Calculated properties

crystal & space group & theory & optical absorption per unit volume of a small spherical particle in water between 400 and 700 nm [μm²/μm³] & optical absorption per unit volume of a small spherical particle in water between 700 and 1350 nm [μm²/μm³] \\
\hline
Mn3C2 & R-3c & DFT-r2SCAN & 13 & 4.3 \\